Calculated properties

wurtzite cadmium telluride [P6_3mc, #186], (11-20) surface plane, 6.9 Å thin film by optB88-vdW -> ionization potential (IP) 5.61 eV [measured: CdTe (F-43m): ionisation energy = 5.9 eV (photoemission threshold)]
Ga3Al2AsSb4 [Imm2, #44], (100) surface plane, 4.3 Å thin film by GGA-PBE -> ionization potential (IP) 4.95 eV